Q: What does DD-PBE0 on HSE06 geometries give for a substitutional Ca impurity at the Y site adjacent to a substitutional Hf impurity at the Y site in cubic yttrium oxide (No. 206) (charge -1, spin 1/2, on the Y site with 6 O at a mean 2.28 Å and the Y site with 6 O at a mean 2.28 Å, about C1 symmetry, nucleus: Ca with 6 O at 2.35 to 2.46 Å, part of the defect, 5.4 Å from the atom with the most spin)?
A: The quadrupole coupling eQVzz/h of ⁴³Ca is -4.24 MHz and the net spin on the atom (in its Voronoi cell) is 0.000 electrons.

Q: What does PBEsol on HSE06 geometries give for Ca on Hf's site next to Sn on Hf's site in monoclinic HfO2 (P21/c) (charge -1, spin 1/2, about C1 symmetry, nucleus: Ca with 7 O at 2.19 to 2.44 Å, part of the defect, 2.44 Å from the atom with the most spin) (remark: this charge is never the stable one)?
A: The quadrupole coupling eQVzz/h of ⁴³Ca is -4.19 MHz and the net spin on the atom (in its Voronoi cell) is 0.011 electrons.

Q: What does HSE06 give for Ca on Al's site next to Ga on Al's site in wurtzite AlN (P63mc) (charge +1, spin 1, about C1 symmetry, nucleus: Ca with 5 N at 2.16 to 2.86 Å, part of the defect, 2.22 Å from the atom with the most spin) (remark: the sign means little, as η is near 1)?
A: The quadrupole coupling eQVzz/h of ⁴³Ca is -3.86 MHz and the field-gradient asymmetry η is 0.94.

Q: What does DD-PBE0 on HSE06 geometries give for a substitutional Ca impurity at the Ga site adjacent to a substitutional Mn impurity at the Ga site in GaN (gallium nitride) (charge 0, spin 3/2, about Cs symmetry, nucleus: Ca with 4 N at 2.21 to 2.29 Å, part of the defect, 3.17 Å from the atom with the most spin)?
A: The quadrupole coupling eQVzz/h of ⁴³Ca is -1.51 MHz and the net spin on the atom (in its Voronoi cell) is 0.003 electrons.

Task: estimate the HSE06 result for Ca on Zr's site next to Ti on Zr's site in monoclinic ZrO2 (P21/c) (charge -1, spin 1/2, about C1 symmetry, nucleus: Ca with 7 O at 2.20 to 2.56 Å, part of the defect, 4.54 Å from the atom with the most spin) (remark: this charge is never the stable one).
Answer: quadrupole coupling eQVzz/h of ⁴³Ca -4.67 MHz, field-gradient asymmetry η 0.72, net spin on the atom (in its Voronoi cell) 0.006 electrons, net s spin on the atom (in its PAW sphere) 0.001 electrons, net p spin on the atom (in its PAW sphere) 0.001 electrons and net d spin on the atom (in its PAW sphere) 0.001 electrons